| compound | system | method | remark | product-state energy with the free molecule plus empty glass as the zero of energy (negative = more stable) [eV] |
|---|---|---|---|---|
| amorphous GeSe2 | reaction Se-Se + CH3OH → Se-OCH3 + H-Se of one molecule with one Se-Se bond, at one 2.35 Å bond picked as typical, with the attacked Se bonded to 1 Se and 1 Ge, and the leaving Se to 1 Se and 1 Ge at an angle of 100° to the bond | r2SCAN on r2SCAN+rVV10 geometries | the same calculation in r2SCAN+rVV10 missed its lab check on reaction energies; a learned potential made the glass | 1.46 |